DFT results

rev-vdW-DF2 predicts that MgPbO2 [P4mm] has a CBM effective mass of 0.58 m₀.
GLLB-SC predicts that WMoSSe3 [Cm] (remark: doubtful) has a CBM effective mass of 0.60 m₀.
r²SCAN gives TiSn3O8 [P3m1] a CBM effective mass of 0.54 m₀.
PBE gives HfZrSiGeO8 [I-4] a CBM effective mass of 1.67 m₀.
rev-vdW-DF2 predicts that Sn2Ge2TeSe3 [Pm] has a CBM effective mass of 0.20 m₀.
SCAN predicts that 2H-tungsten telluride [P6_3/mmc] has a CBM effective mass of 0.41 m₀.
PBEsol gives Al4GaB7N12 [P3m1] a CBM effective mass of 0.44 m₀.
r2SCAN+D3(BJ) gives BiSbS3 [C2/m] a CBM effective mass of 0.20 m₀.
PBEsol gives Y2Al4InGaN8 [C2/m] a CBM effective mass of 0.21 m₀.
r²SCAN predicts that MgCdSnGeO6 [R3] has a CBM effective mass of 0.26 m₀.
r²SCAN gives MgZnRh4O8 [F-43m] a CBM effective mass of 0.60 m₀.
r²SCAN gives a two-dimensional structure of Janus SnSSe [P3m1] (thickness of 2 layers) a CBM effective mass of 0.34 m₀.
SCAN gives a sheet of Sb4Se3Te3 [C2/m] (1 layer) a CBM effective mass of 0.11 m₀.
mBJ predicts that LaY3Al4O12 [Im-3m] has a CBM effective mass of 1.06 m₀.
PBE+D3(BJ) gives a sheet of LaScTe3 [P3m1] (1 layer) a CBM effective mass of 1.42 m₀.
PBE gives InGa2Al2AsP4 [Cm] a CBM effective mass of 0.11 m₀.